With DFT-LDA, we obtain for a (11-20)-oriented surface of IrKF$_6$ (No. 166) (15.2 Å thick film) a net moment of 0.25 μB/atom.
Calculations on YbAsO4 (I41/amd) with MACE-MPA-0 (machine-learned potential) yield a shear modulus (Hill average) of 18.80 GPa, a Young's modulus (Hill average) of 52.64 GPa, an elastic constant C11 of 126.0 GPa, an elastic constant C12 of 55.95 GPa, an elastic constant C13 of 61.09 GPa and an elastic constant C33 of 195.2 GPa.
With HSE12s, we obtain for a (11-20)-oriented surface of Ga$_2$Gd (No. 191) (6.3 Å thick film) a density of states within about 0.2 eV of the Fermi level of 0.664 states/eV per atom, a spin polarisation near the Fermi level of 17.51 % and a largest spin moment on one atom of 7.273 μB.
With r2SCAN meta-GGA, we obtain for a (100)-oriented surface of Sn$_2$Ga$_2$In$_3$ (No. 12) (10.2 Å thick film) a work function of 4.08 eV.
With HSE06 hybrid DFT, we obtain for Sn$_\text{Bi}$ (5-fold site) in Bi$_3$Pd$_4$SrBa$_2$ (No. 21) (1 in every 9 substituted) a substitution energy of -0.16 eV.
With r2SCAN meta-GGA, we obtain for a (11-20)-oriented surface of SnGaTi$_4$ (No. 187) (6.9 Å thick film) a surface energy of 1.69 J/m2.
Calculations on Zn$_2$Au$_2$Ni (No. 12) with DFT (PBEsol) yield an energy of formation of -0.15 eV/atom.
With r2SCAN meta-GGA, we obtain for the (010) surface of KLiCu2Cl4 (I222) (11.0 Å film) a surface energy of 0.13 J/m2.
Calculations on S$_\text{As}$ (6-fold site) in ZnCaSrAs$_2$ (No. 36) (1 in every 12 substituted) with DFT (PBEsol) (remark: doubtful) yield a substitution energy of -0.50 eV.
Calculations on a (110)-oriented surface of PtVHf$_2$ (No. 123) (4.6 Å thick film) with DFT (PBEsol) yield a work function of 4.02 eV.
Calculations on Mn7CdO12 (Im-3) with r2SCAN meta-GGA yield a lattice constant a of 7.356 Å.
Calculations on Hf$_\text{Mn}$ (next to 4 Co and 4 Mn) in AlCoMn$_2$ (No. 216) (1 in every 16 substituted) with PET-OMat-S (machine-learned potential) yield a substitution energy of -0.16 eV.
Calculations on InB$_5$P$_3$As$_3$ (No. 8) with HISS yield a density of states within about 0.4 eV of the Fermi level of 0.073 states/eV per atom.
With r2SCAN meta-GGA, we obtain for the (10-10) surface of Mo2CoNi2Si4 (P-3m1) (9.8 Å film) a mean distance to the nearest neighbour of 2.313 Å, a distance between the film's outermost nuclei of 8.910 Å and a shortest distance between two atoms of 2.148 Å.
With r2SCAN+rVV10, we obtain for Cl$_\text{O}$ in ScY$_3$O (No. 166) (1 in every 7 substituted) a density of states within about 0.4 eV of the Fermi level of 1.166 states/eV per atom.
Calculations on an isolated sheet of CoMn$_2$O$_6$ (No. 12) (1-layer) with r2SCAN meta-GGA (remark: not the ground state) yield a largest spin moment on one atom of 2.688 μB.
With mBJ, we obtain for a neutral Ti vacancy (site 2 of 2) in Ti3GeO8 (Cmmm) (24-atom cell) a calculated widest gap near the Fermi level of 1.039 eV and a calculated gap between filled and empty levels of 0.249 eV.
With r2SCAN meta-GGA, we obtain for ordered Hf$_{0.125}$Zr$_{1.875}$S (No. 156) a density of states within about 0.4 eV of the Fermi level of 0.470 states/eV per atom.
With DFT (PBEsol), we obtain for K$_\text{Na}$ in ordered CsNa$_{0.5}$Li$_{1.5}$As (No. 6) (1 in every 4 substituted) a substitution energy of 0.37 eV.
With HSE12, we obtain for a (001)-oriented surface of ordered Ga$_{0.5}$Al$_{0.5}$Cl$_2$ (No. 14) (14.1 Å thick film) (remark: doubtful: it includes the strain energy of another functional's geometry) a surface energy of 0.02 J/m2.
Calculations on Hf$_\text{i}$ (q = 0) in TaZr$_2$Hf$_2$Se$_{10}$ (No. 164) (vs. pure elements, 45 atoms/cell) with rev-vdW-DF2 (remark: doubtful: it includes the strain energy of another functional's geometry) yield a defect formation energy of -0.38 eV.
With HSE06 hybrid DFT, we obtain for a (100)-oriented surface of NiCu$_2$AsS$_4$ (No. 121) (5.2 Å thick film) (remark: doubtful: it includes the strain energy of another functional's geometry) a surface energy of 0.29 J/m2.
With PET-OMAD-S+D3(BJ) (machine-learned potential), we obtain for Sn$_2$ZrS$_6$ (No. 162) a shear modulus (Hill average) of 22.81 GPa, a Young's modulus (Hill average) of 57.30 GPa, an elastic constant C11 of 113.1 GPa, an elastic constant C12 of 35.85 GPa, an elastic constant C13 of 21.44 GPa and an elastic constant C33 of 34.50 GPa.
Calculations on a (100)-oriented surface of CuPd$_2$Zr (No. 139) (7.9 Å thick film) with DFT-LDA yield a density of states within about 0.2 eV of the Fermi level of 0.914 states/eV per atom.
With DFT (PBEsol), we obtain for Rh substituting for Ir in Y2IrSi2 (C2/m) (1 in 6) a substitution energy of -0.06 eV.
With DFT (PBEsol), we obtain for a (001)-oriented surface of PdV (No. 129) (11.9 Å thick film) a surface energy of 1.90 J/m2.
With DFT (PBEsol), we obtain for the (100) surface of Eu5Pd2 (C2/c) (8.2 Å film) a work function of 2.46 eV.
With r2SCAN meta-GGA, we obtain for Ge$_\text{Sn}$ in SnTi$_3$ (No. 221) (1 in every 8 substituted) a density of states within about 0.4 eV of the Fermi level of 1.312 states/eV per atom.
With DFT-LDA, we obtain for Sb substituting for Se (site 4 of 7) in Pb6Sn2Se7Te (Pm) (1 in 14) (remark: doubtful: it includes the strain energy of another functional's geometry) a substitution energy of 1.42 eV.
Calculations on Ir$_5$Ti$_4$Sc (No. 123) with DFT (PBEsol) (remark: without LO-TO splitting) yield a top optical phonon of 317 cm-1.
Calculations on a (101)-oriented surface of Al$_3$Zr$_5$ (No. 140) (12.0 Å thick film) with r2SCAN meta-GGA yield a calculated band gap of 0.00 eV.
With PET-OMat-S (machine-learned potential), we obtain for Co2AuCu3Sn6 (P312) a volume of 19.2 Å³/atom.